DFT-PBEsol predicts that NiAg2Cu2Ir2 [P1] (Cm order with 46% unlike pairs) has an energy relative to the Cm order with 82% unlike pairs of -98.80 meV/atom.